Calculated properties

HSE06 predicts that a complex of a Be atom occupying a Si lattice site and a F interstitial in 4H-carborundum (space group P63mc) (ground-state configuration in each charge state) (remark: it may have changed its form; not checked against measurements) has a strain-induced shift in formation energy for the lowest-energy defect orientation, uniaxial stress along [100], +1% strain, q = -1, E_F = E_VBM of -61 meV.